HSE gives Rb3Bi2I6Br3 (P2_1/c, #14) a calculated band gap of 3.07 eV. r²SCAN predicts that Al23B50 (P-1, #2) has a density of 3.09 g/cm³, an energy above competing phases of -21 meV/atom, a cohesive energy of 5.44 eV/atom and a states at Fermi level of 0.09 per eV per atom.